We ran r²SCAN+rVV10 on the (102) facet of PbLaS (#129) and found that its surface energy is 0.7 J m⁻².
When RaNi$_2$B$_2$ (#63) is calculated with DFT-r2SCAN, the net magnetization is 0.0 μ_B/atom.
When Hf2Mo2SiO12 (Pbcn) is calculated with DFT-r2SCAN, the volume is 17 Å³ per atom.
We ran r²SCAN+U+rVV10 on FeO(NO$_3$) (#33) and found that its formation energy per atom is -0.8 eV atom⁻¹.
We ran r²SCAN+rVV10 on garnet-type Ca$_3$Zn$_3$Te$_2$O$_{12}$ and found that its G-modulus is 62 GPa and its Young modulus is 160 GPa.
When Zn3WN4 (Pmn21) is calculated with DD-RSH-CAM with spin-orbit coupling, the calculated DD-RSH-CAM direct–fundamental gap difference E$_g$,dir − E$_g$ is 0.24 eV.
When the (150) facet of MnIrB (#63) is calculated with DFT-r2SCAN, the surface energy is 2.2 J m⁻².
We ran DFT-r2SCAN on Ti9C6Bi2 (P-31m) and found that its net magnetization is 0.0 μ_B/atom.
When CaNi$_3$O$_7$ (#148) (face: (0 0 1)) is calculated with r²SCAN+U+rVV10, the average surface energy of the equilibrium crystal shape is 1.19 J m⁻², the fractional area of the dominant set of symmetry-equivalent faces on the Wulff polyhedron is 43 %, the ECS flatness is 2.41, the Wulff shape elongation is 1, the degree of sphericity of the equilibrium crystal habit is 0.82 and the E$_f$ of a 5 nm nanoparticle is -1.071 eV atom⁻¹.
When ordered CoSb$_{1.5}$As$_{0.5}$ (#4) is calculated with DFT-HSE06, the calculated band gap is 0.0 eV.
When KTi3N4 (R-3m) is calculated with DFT-r2SCAN, the net magnetization is 0.0 μ_B/atom.
When CuZn$_7$Ge$_7$TaO$_{24}$ (#1) is calculated with DFT-r2SCAN, the high-frequency dielectric constant ε$_∞$ (r2SCAN) is 4.74.